Computed values

RbK2MnS4 [I-42m] by r²SCAN+rVV10 shifted to the HSE06 gap → real part of the refractive index at 589 nm with the electric field perpendicular to c 3.11, refractive index at 589 nm for light polarized along c 2.52
K2NiVS4 [Fddd] by r2SCAN → a-axis electron effective mass 10 m_e
SrCuP [P63/mmc] by HSE06+SOC → smallest principal electron effective mass 0.45 m_e, largest principal electron effective mass 1.8 m_e, m_e* (DOS) 1.5 m_e, electron effective density of states (Nc) at 300 K 4.8e+19 cm⁻³, hole effective mass m_h* 0.26 m_e, minimum hole effective mass over all directions 0.19 m_e
C7H24NNaO5S2 [P-1] by r²SCAN+rVV10 → computed electronic band gap 2.95 eV
V3Te4 [C2/m] by r2SCAN → V 3d projected DOS at the Fermi level (states/eV per V atom) 1.07, Te 5s projected DOS at the Fermi level (states/eV per Te atom) 0.016, Te 5p projected DOS at the Fermi level (states/eV per Te atom) 0.21
Ba4LaRu3O12 [Cm] by r²SCAN shifted to the HSE06 gap → zero-frequency electronic refractive index 2.46, electronic part of the relative permittivity (ε_el) 6.06, refractive index n (λ = 589 nm) 3.24, long-wavelength birefringence 0.557, birefringence at a wavelength of 589 nm 1.744, lowest photon energy with direct absorption coefficient α_dir ≥ 1 μm⁻¹ 1.71 eV
Cs2YbBr2F2 [I4/mmm] by r²SCAN+rVV10 → computed smallest direct gap including spin–orbit coupling (SOC) 0.09 eV
SnTa3Se6 [P63/mcm] by r2SCAN → computed electronic band gap 0.00 eV
TiCrMn2 [Fm-3m] by r2SCAN → Im ε_inter at ħω = 3 eV 10, Im ε_inter at ħω = 5 eV 9.5
BaInSb [Cm] by r²SCAN+rVV10 → energy separation between the two highest valence bands 0.12 eV
Ba2MnNbO6 [C2/c] by r²SCAN+U → m_e* 0.98 m_e
Lu2CI2 [P-3m1] by r²SCAN+rVV10 → single-crystal elastic constant C11 139 GPa, single-crystal elastic constant C12 35.5 GPa, single-crystal elastic constant C13 8.9 GPa, single-crystal elastic constant C33 49.0 GPa, single-crystal elastic constant C44 10.6 GPa, single-crystal elastic constant C14 1.1 GPa
Mg2IrGe2 [C2/m] by r2SCAN → single-crystal elastic constant C46 7.1 GPa
Ge2ON2 [Cc] by r2SCAN → average Bader volume per Ge atom 8.6 Å^3, average Bader volume per O atom 16.6 Å^3, average Bader volume per N atom 15.8 Å^3
LaPd4As3 [P4/mmm] by r2SCAN → bulk modulus B_0 120 GPa
V4CSe5 [C2/m] by r²SCAN+SOC → magnetic anisotropy energy density 0.11 MJ/m³, magnetocrystalline energy 0.060 meV per magnetic atom
V3Rh2Ir [Cmmm] by r2SCAN → single-crystal elastic constant C11 317 GPa, single-crystal elastic constant C12 196 GPa, single-crystal elastic constant C13 183 GPa, single-crystal elastic constant C22 296 GPa, single-crystal elastic constant C23 175 GPa, single-crystal elastic constant C33 394 GPa
Y5IrCu4 [P4/mmm] by r2SCAN → Y 4d projected DOS at the Fermi level (states/eV per Y atom) 0.72, Ir 5d projected DOS at the Fermi level (states/eV per Ir atom) 0.82, Cu 3d projected DOS at the Fermi level (states/eV per Cu atom) 0.10
Mg5Ga3 [Cmmm] by r2SCAN → volume 19.4 Å³ per atom
Ba4ZnSn [C2/c] by r2SCAN → zinc site moment 0.38 Bohr magnetons, tin site moment 0.03 Bohr magnetons
C12H13ClO4 [P-1] by r²SCAN+rVV10 → effective hole mass 18° away from the [1−11] direction 14 m_e, effective hole mass 8° away from the [1−1−1] direction 23 m_e, effective hole mass 17° away from the [11−1] direction 42 m_e
CoRhZnSn [F-43m] by r2SCAN → plasma energy 4.80 eV, RMS Fermi velocity 6.71 ×10⁵ m/s, ρ_0 × λ 14.8 ×10⁻¹⁶ Ω m²
CaMg4Zn2 [Cmmm] by r2SCAN → volume 22.4 Å³ per atom
BaOsO4I [C2/m] by r²SCAN+rVV10 shifted to the HSE06 gap → computed energy difference ΔE (absorption onset minus band gap) 0.02 eV, lowest photon energy with direct absorption coefficient α_dir ≥ 10 μm⁻¹ 2.27 eV, coefficient of direct absorption for 589 nm light 1.2 per μm, theoretical maximum power conversion efficiency of a 0.5 μm thick solar cell from direct absorption 23.3 %